Calculated properties

Calculations on aqueous [BiCl4(H2O)2]⁻ (octahedral, singlet) with ωB97M-V/SMD//B3LYP-D4 with no outer waters yield a lowest Bi–Cl Wiberg bond index of 0.45, a greatest Wiberg index W(Bi–Cl) of 0.59 and a Bi–O(H2O) WBI of 0.15.